{"formula": "orthorhombic Pd14ZnAs", "sg": "No. 38", "case": "Cu-for-Pd substitution (site 1 of 7), 1 in every 28 substituted", "xc": "r2SCAN+SOC", "remark": "doubtful: it includes the strain energy of another functional's geometry", "energy of substitution [eV]": -0.17}
{"formula": "tetragonal Na3CrO4(100)", "sg": "No. 121", "case": "thickness t = 10.0 Å", "xc": "r²SCAN", "net magnetization [Bohr magnetons per atom]": 0.12}
{"formula": "tetragonal Fe5Co2Pd2Ni", "sg": "No. 123", "case": "Cr-for-Fe substitution (next to 4 Co, 4 Fe and 4 Pd), 4% Cr-doped", "xc": "r²SCAN", "N(E) within ~0.4 eV of E_F [states/eV per atom]": 0.633, "near-E_F spin polarization [%]": -53.00, "M_tot per cell [μ_B]": 101.7, "largest local spin magnetic moment μ_spin [μ_B]": 3.243}
{"formula": "Ta3MoZn8", "sg": "P3m1", "case": "neutral Zn vacancy (site 2 of 4), 36-atom cell", "xc": "r²SCAN", "N(E) within ~0.4 eV of E_F [states/eV per atom]": 0.451}
{"formula": "BaCaCdSb2", "sg": "Cmc21", "case": "(100) surface, 9.4 Å film", "xc": "HSE06", "ionization potential (IP) [eV]": 4.01}
{"formula": "cubic Sr2Rh(311)", "sg": "No. 225", "case": "thickness t = 10.9 Å", "xc": "WC", "calculated E_g [eV]": 0.00}
{"formula": "CdHg2Zn2Te5", "sg": "C2", "case": "(100) surface, 15.0 Å film", "xc": "PBEsol", "calculated E_g [eV]": 0.98}
{"formula": "tetragonal Mg3AgCu2", "sg": "No. 123", "case": "neutral interstitial C atom, 24 atoms per supercell", "xc": "r²SCAN", "N(E) within ~0.4 eV of E_F [states/eV per atom]": 0.281}
{"formula": "tetragonal Ba8Sb5Te", "sg": "No. 82", "case": "neutral Sb monovacancy (site 2 of 2), 28-atom supercell, referenced to the pure elements", "xc": "HSE06", "remark": "doubtful: it includes the strain energy of another functional's geometry", "defect formation enthalpy ΔH_f [eV]": 1.14}
{"formula": "orthorhombic RuAl6", "sg": "No. 63", "case": "Pb-for-Al substitution (site 3 of 3), 1 in every 24 substituted", "xc": "PBEsol", "N(E) within ~0.4 eV of E_F [states/eV per atom]": 0.304}
{"formula": "monoclinic CaGa4O7", "sg": "No. 15", "case": "Mo-for-Ga substitution (site 2 of 2), 1 in every 16 substituted", "xc": "r2SCAN+rVV10", "M_tot per cell [μ_B]": 1}
{"formula": "monoclinic K4SnPbSe2Te2", "sg": "No. 6", "xc": "PET-OMAD-S (machine-learned potential)", "K_0 [GPa]": 14}